DFT results

Crystal  Symmetry  Case  Theory  Remark  Result
cubic Ca2Sn  Fm-3m  -  HSE06  -  formation energy -0.69 eV per atom
tetragonal AgIn2SbTe2  I-4m2  -  PBEsol  -  volume 33.6 Å³ per atom
monoclinic Ba5SnS6  C2/m  -  WC  -  volume 30.8 Å³ per atom
trigonal NbMoN  P31m  -  PBEsol  without LO-TO splitting  highest zone-center phonon 642 cm⁻¹
triclinic Ru2O2IBr3  P1  -  HISS  -  theoretical band gap 0.00 eV
hexagonal Mg3Ir2RhAl3  P-62m  -  SG4  -  density of states within about 0.2 eV of the Fermi level 0.387 states/eV per atom
rhombohedral KLuIn2Br6  R3  -  PBEsol  -  volume 36.2 Å³ per atom
tetragonal TiNbAu  P4/nmm  +2.4% uniaxial strain along [100]  optB86b-vdW  -  density of states within about 0.2 eV of the Fermi level 0.937 states/eV per atom; energy relative to the unstrained cell 3.527 meV/atom; uniaxial stress, positive in tension 2.963 GPa